Computed values

## diamond cubic silicon, vanadium interstitial, charge +2, spin 3/2, about Td symmetry, nucleus: Si with 4 Si at 2.34 to 2.42 Å and 1 V at 2.48 Å, 2.48 Å from the atom with the most spin, mean of 4 alike
r2SCAN on HSE06 geometries results
remark: the isotropic part lacks core polarization
Si-29 contact hyperfine constant: 17.1 MHz
anisotropic HF interaction constant b for ²⁹Si (defined by A∥ = a + 2b): -0.17 MHz